* monoclinic In<sub>3</sub>GaAl<sub>2</sub>As<sub>6</sub> (#8), +2.4% biaxial strain in the (001) plane: HSE06 hybrid DFT calculated energy gap 0.93 eV
* rhombohedral PdCo<sub>3</sub>GeSi<sub>3</sub> (#146), at 10 GPa: rSCAN calculated energy gap 0.00 eV
* rhombohedral CsPrS<sub>2</sub> (#166): HISS calculated energy gap 0.00 eV
* monoclinic ordered In<sub>0.75</sub>Al<sub>0.25</sub>As (#10), on the lattice of In3AlSb4: SCAN+rVV10 calculated energy gap 0.00 eV